compound  space group  system  method  peak τ-scaled power factor σS²/τ at room temperature [×10¹⁰ W/(m K² s)]  peak τ-scaled power factor σS²/τ at 600 K [×10¹⁰ W/(m K² s)]  peak τ-scaled power factor σS²/τ at 900 K [×10¹⁰ W/(m K² s)]
Na4SnS4  P-42_1c  conduction electrons  r²SCAN+SOC  2.4  6.2  10